Simulation summary

When the CCHCHCC adsorbate on Ru(0001) is calculated with RPBE//rev-vdW-DF2 (remark: the same calculation in rev-vdW-DF2 missed its lab check), the formation energy w.r.t. CH4(g) + H2(g) is 6.82 eV.

When the reaction [C5H7O2]* + Mo(NMe2)4 → NMe2* + [C5H7O2]Mo(NMe2)3* (Mo(NMe2)4 = tetrakis(dimethylamido)molybdenum) at a full inhibitor layer of acetylacetone (enol) (bound by Hacac → C5H7O2* + ½ H2; 3.4 per nm²), less one molecule per cell, on bare TiN(100) (1.78 nm² cell, gas at 10 Pa) is calculated with transition-state theory on rev-vdW-DF2//r2SCAN+rVV10 (remark: not checked against measurements; an unconfirmed saddle; other bonds change too; with estimated vibrations), the Arrhenius activation energy of the surface reaction starting from the adsorbed state at 250 °C is 2.54 eV, the log10 of the forward rate constant from the adsorbed state (s⁻¹) at 250 °C is -16.4, the log10 of the reverse rate constant in s⁻¹ at 250 °C is -2.2 and the log10(forward TOF / s⁻¹) at 250 °C, without the back reaction is -27.6.

We ran r2SCAN on HSE06 geometries on Fe_Ti in rutile TiO2 [No. 136] (charge -2, spin 2, about D2h symmetry, nucleus: O with 2 Ti at 1.86 Å and 1 Fe at 2.10 Å, 2.1 Å from the atom with the most spin, mean of 4 alike) and found that its ¹⁷O quadrupole coupling constant is 1.11 MHz and its local spin population from Voronoi analysis is 0.044 electrons.

We ran LAK on r2SCAN geometries on a Zn atom (neighbours O at 1.89, 1.94 and 2.02 Å; nearest metal In at 3.04 Å; 1.84 Å from the defect) at an O vacancy (charge +1; the missing O was bonded to 2 In and 2 Zn; nearest metals Zn at 1.8 Å, In at 2.2 Å, In at 2.5 Å, Zn at 2.6 Å and Ga at 3.3 Å) in amorphous phase of In-Ga-Zn-O with 1:1:2 cation stoichiometry (remark: a learned potential made the glass; this form is never the stable one in HSE06) and found that its atomic s spin population ρs in the PAW sphere is 0.029 electrons, its p component of the local spin magnetization in the PAW sphere is 0.036 electrons and its spin-up minus spin-down d occupation in the atom's PAW sphere is 0.014 electrons.

We ran r2SCAN on an extra Al atom in amorphous SiO2 with one OH group per six Si (net charge +1, Fermi energy at midgap, cell average over ground-state sites) (remark: not checked against measurements; the glass is a bond-switching model; the glass settled further in some cells) and found that its solution energy relative to bulk Al is -1.40 eV and its solution energy referenced to the isolated Al atom is -4.99 eV.

We ran CCSD(T)//ωB97X-D3(BJ) on the gas-phase protolysis SiH2Cl2 + N2H4 → SiH2ClNHNH2 + HCl (remark: the same calculation in ωB97M-V missed its lab check on activation energies) and found that its enthalpy of activation at 298 K (singlet pathway, from separated reactants) is 28.6 kJ/mol.

We ran HSE06-D3(BJ)//r2SCAN+rVV10 on the reaction [CHO2]* + MoO2Cl2 → Cl* + [CHO2]MoO2Cl at a full inhibitor layer of HCOOH (bound by HCOOH + NH2* → CHO2* + NH3; 4.3 per nm²), less one molecule per cell, on amorphous Si3N4 with 4.3×10¹⁴ cm⁻² NH2 and 4.3×10¹⁴ cm⁻² NH (lateral cell area: 1.16 nm²) (remark: not checked against measurements; an unconfirmed saddle; its edge-sharing tetrahedra may be unusually reactive; one patch of a glass that a learned potential made; the slab has a lower form) and found that its saddle-point energy relative to the isolated reactants is 0.50 eV and its energy barrier with respect to the adsorbed state is 1.75 eV.

When CHC(C)CHCHC adsorbed on Si-terminated NiSi2(111) is calculated with rev-vdW-DF2 (remark: the surface itself rearranges), the net Bader charge of the adsorbate is -3.23 e, the ΔWF on adsorption, 1.15 nm² per adsorbate is -0.25 eV and the ω_max of the adsorbate (harmonic) is 3066 cm-1.

We ran LAK on orthorhombic SrMgPt [No. 62] (crystal structure from r2SCAN, cell edges b, a, c in order of increasing length) and found that its ballistic conductance per unit area across the (001) plane is 0.299 ×10¹⁵ S/m², its ballistic conductance per unit area across the (100) plane is 0.286 ×10¹⁵ S/m², its ballistic conductance per unit area across the (010) plane is 0.339 ×10¹⁵ S/m², its ballistic conductance per unit area across the (110) plane is 0.355 ×10¹⁵ S/m², its ballistic conductance per unit area across the (101) plane is 0.288 ×10¹⁵ S/m² and its ballistic conductance per unit area across the (011) plane is 0.342 ×10¹⁵ S/m².

When a freestanding HfO2 membrane with (111) faces and 5 cation layers, derived from the polar oIII polymorph (Pca2_1) (polar c axis, 45 Å² surface cell with 2 H2O adsorbed per face and 1 H⁺ moved from the P+ face to the P− face) is calculated with r2SCAN+rVV10 (remark: not checked against measurements), the separation of cation layers 1 and 2 (layer 1 at the face with positive polarization charge) is 2.940 Å, the separation of cation layers 2 and 3 (layer 1 at the face with positive polarization charge) is 2.933 Å, the separation of cation layers 3 and 4 (layer 1 at the face with positive polarization charge) is 2.939 Å and the separation of cation layers 4 and 5 (layer 1 at the face with positive polarization charge) is 2.939 Å.

When a Zn atom (bonded to 5 O; 3.75 Å from the defect) at an O vacancy holding one H (charge +1; as H on metal; the missing O was bonded to 2 In and 1 Zn; nearest metals In at 1.9 Å, In at 2.2 Å, Zn at 3.0 Å, Ga at 3.2 Å and In at 3.7 Å) in amorphous In-Ga-Zn oxide (In:Ga:Zn = 3:1:1) is calculated with LAK on r2SCAN geometries (remark: such values missed their lab check; a learned potential made the glass; includes a lasting rearrangement of the glass), the ⁶⁷Zn NQCC (C_Q) is -27.3 MHz.

We ran r2SCAN+rVV10 on the reaction BH3(g) → BH2* + H* (dissociative adsorption; BH2 goes to the Ge atom and H to the Si atom) at neighbouring atoms of two dimers in one row (bare Si and bare Ge) on bare Si(001)-2×1 surface (2.36 nm² slab cell) and found that its interatomic distance of the newly created B-Ge bond in the reaction product is 2.00 Å and its interatomic distance of the newly created H-Si bond in the reaction product is 1.49 Å.

We ran rev-vdW-DF2//r2SCAN+rVV10 on tetrakis(ethylmethylamido)hafnium adsorbed on a full inhibitor layer of 3-hexyne (bound by hexyne → C6H9* + ½ H2; 3.4 per nm²) on bare W(110) (1.48 nm² cell) (remark: not checked against measurements) and found that its adsorption energy for molecular (undissociated) adsorption, negative if favourable is -0.72 eV.

When theta-CuAl2 (single-crystalline, (100) top surface, I ∥ [001], specularity parameter p = 0 at all surfaces) is calculated with r2SCAN + a Boltzmann size-effect model (remark: not checked against measurements; its bulk resistivity comes from a calculation that missed its lab check), the thin-film resistivity at 295 K and 5 nm thickness is 12.3 μΩ cm, the thin-film resistivity at 295 K and 10 nm thickness is 8.95 μΩ cm and the thin-film resistivity at 295 K and 20 nm thickness is 7.11 μΩ cm.

When the etch step (*Ge)3GeF + HF(g) + H2O(g) → (*Ge)2GeF2 + *GeH + H2O(g) (HF breaking the Ge-Ge back bond, with H2O as the proton's relay) on Ge(111), with one H on each top Ge atom (1.25 nm² cell) is calculated with transition-state theory on HSE06-D3(BJ)//r2SCAN+rVV10 (remark: r2SCAN+rVV10 missed its lab check on barriers), the log₁₀ of the surface reaction rate constant k (s⁻¹) from the adsorbed state at 25 °C is -29.7, the log₁₀ of the surface reaction rate constant k (s⁻¹) from the adsorbed state at 250 °C is -12.2 and the log₁₀ of the surface reaction rate constant k (s⁻¹) from the adsorbed state at 600 °C is -2.8.

When the reaction [Si(C3H2O4)(OH)3]⁻ + H2O ⇌ [Si(C3H2O4)(OH)4]²⁻ + H⁺ in aqueous solution (ligand, in any protonation state: malonate) is calculated with ωB97M-V/C-PCM//B3LYP-D4 with no outer waters and a literature proton hydration energy (remark: the same calculation in ωB97M-V/SMD missed its lab check), the pK_a at 25 °C is 10.0.

We ran RPBE on the Σ3 (112)[1-10] symmetric tilt grain boundary in rock-salt HfN (remark: not checked against measurements) and found that its separation energy is 2.54 J/m^2.

When the reaction O-H* + HfCp(OMe)3 → O-Hf(OMe)3* + CpH (HfCp(OMe)3 = (cyclopentadienyl)trimethoxohafnium) on hydroxylated monoclinic ZrO2(-111) facet bearing 4.5 bridging OH groups per square nanometer (10 Pa gas pressure, 1.33 nm² cell) is calculated with transition-state theory on rev-vdW-DF2//r2SCAN+rVV10 (remark: this method missed its lab check on sticking probabilities; includes a rearrangement of the surface), the log10 of the net rate per site in s⁻¹ at 150 °C, ignoring competing reactions is 4.1, the log10 of the net rate per site in s⁻¹ at 250 °C, ignoring competing reactions is 4.1, the log10 of the net rate per site in s⁻¹ at 350 °C, ignoring competing reactions is 4.1 and the log10 of the net rate per site in s⁻¹ at 450 °C, ignoring competing reactions is 4.0.

When a Ga atom (bonded to 5 O; 3.33 Å from the defect) at interstitial H (charge +1; as a hydroxyl; nearest metals Ga at 2.3 Å, Ga at 2.3 Å, Zn at 2.7 Å, In at 2.8 Å and Zn at 3.0 Å) in amorphous In-Ga-Zn oxide (In:Ga:Zn = 2:1:2) is calculated with r2SCAN (remark: not checked against measurements; a learned potential made the glass; without the cell's charged background, about 0.2 eV higher per unit of positive charge; with the core hole its sign may differ), the initial-state Ga 1s core-level binding energy shift relative to the Ga average in the defect-free film is 0.05 eV and the initial-state Ga 1s core-level shift (CLS) from the same atom's binding energy in the pristine structure is 0.07 eV.

We ran HISS on an O vacancy with added S near the interface of amorphous Al2O3 on amorphous InGaZn4O7 (0.2 Å into the amorphous Al2O3 from interface 1) (remark: one site in one model; the same calculation in HSE06 missed its lab check) and found that its +2/0 trap level above the valence band edge of amorphous InGaZn4O7 is 1.89 eV.

We ran r2SCAN-D4//rev-vdW-DF2 on solid C6H16Cl2GeN2 (SMILES CN(C)CC[N+](C)(C)[Ge-]([Cl])[Cl]) (molecular solid, space group: P21/c, formula units per primitive cell: 4) (remark: the same calculation in rev-vdW-DF2 missed its lab check on differences between like compounds) and found that its electronic sublimation energy (no vibrational corrections) is 111.3 kJ/mol, its enthalpy of sublimation at 298 K, estimated as the static sublimation energy minus 2RT is 106.4 kJ/mol and its change in D4 dispersion energy on sublimation (static, gas minus crystal) is 50.0 kJ/mol.

When InGaZnO4 (space group R3m) with 6.25% Ge substitution on the Zn sublattice (7.7×10²⁰ cm⁻³) (gallium and zinc occupying different crystal layers, neutral dopant superlattice, r2SCAN cell parameters of the undoped host, SOC excluded) is calculated with TASK on r2SCAN geometries (remark: the same calculation in HSE06 missed its lab check), the calculated electron-induced band gap change in the pristine host (jellium model, equal carrier density) is -0.039 eV, the optical gap widening in a charged cell of the undoped host with as many extra electrons and a uniform positive background is 1.337 eV, the optical effective mass of the undoped host with the same number of electrons added in a jellium background is 0.503 m₀ and the unscreened plasma frequency of the undoped host with the same number of electrons in a jellium background is 2.05 eV.

We ran r2SCAN with HSE06 band edges on H on O's site in HfZrO4 [P21] (an ordered alloy, on the 2a site with 2 Zr + 1 Hf + 1 O neighbours at a mean 2.21 Å) (remark: the carriers may be the host's own; a charge may not be stable; this method missed its lab check on levels) and found that its zero-phonon line for hole capture in charge state 0 is 4.83 eV, its lattice relaxation energy for hole capture by the 0 charge state is 0.94 eV, its mean phonon energy ħω for hole capture at q = 0 is 66 meV, its lower bound on the electron–phonon coupling strength (Huang–Rhys S) for hole capture at defect charge 0 is 14.1, its classical barrier ΔEb for non-radiative hole capture in the 0 charge state is 4.06 eV and its emission bandwidth at 300 K for hole capture by a center of charge 0 is 0.63 eV.

When rutile TiO2 ((001) epi film, 25% of full strain to RhO2, SG P42/mnm, ideal rutile axes a ≤ b, single domain, 0 K, const. strain) is calculated with LDA (remark: the same calculation in r2SCAN+rVV10 missed its lab check; functionals disagree over twofold along one direction; undoped rutile TiO2 comes out much too soft), the isotropic average of the static dielectric tensor is 205, the through-thickness static relative permittivity is 276, the static κ along the a axis is 169, the static εr along b is 169 and the static k value in the c direction is 276.

We ran LAK on r2SCAN geometries on a Ga atom (bonded to 4 O; to 5 O without the defect; 2.47 Å from the defect) at interstitial H (charge +1; as a hydroxyl; nearest metals Zn at 2.4 Å, Ga at 2.5 Å, In at 2.7 Å, Zn at 2.8 Å and Ga at 3.1 Å) in amorphous phase of In-Ga-Zn-O with 2:1:1 cation stoichiometry (remark: such values missed their lab check; a learned potential made the glass; the sign means little, as η is near 1) and found that its ⁷¹Ga quadrupolar coupling constant C_Q is 18.3 MHz.

When CH3O* on Rh(111) (simulation cell of 1.01 nm² in the surface plane) is calculated with r2SCAN+rVV10//rev-vdW-DF2 (remark: the slab's lower magnetic state isn't used), the adlayer formation energy per adsorbate at 1.0 nm⁻², from CH4(g), H2O(g) and H2(g) is 0.79 eV, the adlayer formation energy per adsorbate at 3.0 nm⁻², from CH4(g), H2O(g) and H2(g) is 0.82 eV, the adlayer formation energy per adsorbate at 4.0 nm⁻², from CH4(g), H2O(g) and H2(g) is 0.83 eV, the adlayer formation energy per adsorbate at 5.0 nm⁻², from CH4(g), H2O(g) and H2(g) is 0.92 eV, the adlayer formation energy per adsorbate at 6.0 nm⁻², from CH4(g), H2O(g) and H2(g) is 0.96 eV and the adlayer formation energy per adsorbate at 7.0 nm⁻², from CH4(g), H2O(g) and H2(g) is 0.99 eV.

When the reaction Si-CH3 + H2O → Si-OH + CH4 of one molecule with one Si-CH3 bond in organosilicate glass (SiCOH) with CH3/Si = 2/3 (Si27C18O45H54 model) (scission of one 1.84 Å bond chosen for its low-energy product, with 3 O and 1 C around the attacked silicon and 3 H and 1 Si around the leaving carbon, whose other bonds lie 107°, 112° and 113° from it) is calculated with r2SCAN on r2SCAN+rVV10 geometries (remark: barely checked against measurements; the glass is a bond-switching model; probably about 0.2 eV too low, to judge by coupled cluster on molecules), the TS energy (relative to the isolated molecule and bare glass) is 2.07 eV and the activation energy Ea from the lowest-energy pre-reaction state at the bond is 2.16 eV.

We ran r2SCAN-D4//PBE0-D3(BJ) on the gas-phase reaction InCl2(NEt2) → InHCl2 + EtN=CHMe (remark: not checked against measurements) and found that its ΔH‡ (298 K), one step is 128.7 kJ/mol.

We ran CCSD(T)//PBE0-D3(BJ) on the gas-phase reaction (CH3)2NNH2 → CH3NCH2 + NH3 (remark: the same calculation in ωB97M-V missed its lab check on main-group barriers) and found that its enthalpy of activation at 298 K for a single step is 295.0 kJ/mol.

When an In atom (neighbours O at 2.14, 2.17, 2.17, 2.17, 2.23 and 2.27 Å; nearest metal Zn at 3.01 Å; 7.01 Å from the defect) at an O vacancy (charge +1; the missing O was bonded to 1 In, 1 Ga and 1 Zn; nearest metals In at 2.1 Å, Ga at 2.2 Å, Zn at 2.4 Å, Zn at 3.2 Å and Ga at 3.2 Å) in amorphous In-Ga-Zn oxide (In:Ga:Zn = 1:3:6) is calculated with LAK on r2SCAN geometries (remark: a learned potential made the glass; it may ionize in a larger cell; this form is never the stable one in HSE06), the atomic s spin population ρs in the PAW sphere is 0.002 electrons, the p component of the local spin magnetization in the PAW sphere is 0.000 electrons and the spin-up minus spin-down d occupation in the atom's PAW sphere is 0.000 electrons.

We ran HSE06 on r2SCAN+rVV10 geometries on AlN in the flat-layer P6_3/mmc-type hexagonal structure (planarity imposed), 8.33% of cation sites occupied by Gd (film constrained in plane to the (0001) net of the wurtzite phase, equibiaxial strain +1%, alloy modeled by one Al44Gd4N48 SQS) (remark: not checked against measurements) and found that its total energy relative to the wurtzite-structure film is 351.2 meV per formula unit.

We ran LAK on r2SCAN geometries on SnO2 (P42/mnm) with Bi on 4.17% of the Sn sites (1.1×10²¹ cm⁻³) (periodic array of neutral dopants, at the undoped r2SCAN lattice, no spin-orbit coupling) (remark: not checked against measurements; its carriers are neither clearly free nor bound) and found that its calculated mean energy of the majority-spin Bi s level in the gap (above the valence band edge) is 1.43 eV, its calculated bottom of the majority-spin Bi s level in the gap (above the valence band edge) is 1.18 eV, its calculated top of the majority-spin Bi s level in the gap (above the valence band edge) is 1.51 eV, its filling of the majority-spin Bi s level in the gap is 100 % and its share on Bi of the majority-spin Bi s level in the gap is 31 %.